Computed values

1. GaLuRb2BrCl5 (space group P1): HSE06 electron effective mass 0.71 electron masses
2. TiGe2O6 (space group P-31m): r2SCAN+D3(BJ) electron effective mass 1.34 electron masses
3. SnPbAuI7 (space group P1): LDA (remark: doubtful) electron effective mass 0.62 electron masses
4. Al3CuAs2S2 (space group P-4m2): r2SCAN (remark: doubtful) electron effective mass 0.25 electron masses
5. ordered MgSiAs0.5P1.5 (space group C2): r2SCAN electron effective mass 0.35 electron masses
6. PoGa2S4 (space group I4/m): r2SCAN+D3(BJ) electron effective mass 0.39 electron masses
7. RbAsTe2 (space group R3m): LAK electron effective mass 0.14 electron masses
8. Zn2MgSeTe2 (space group P3m1): PBEsol electron effective mass 0.11 electron masses
9. Na2SbO3F (space group I4mm): PBEsol+D3 electron effective mass 0.36 electron masses
10. InGaAl2Sb3As (space group Cm): r2SCAN electron effective mass 0.13 electron masses
11. CaSrAsI (space group R3m): PBEsol electron effective mass 0.40 electron masses
12. CaMg5Se6 (space group C2/m): r2SCAN electron effective mass 0.36 electron masses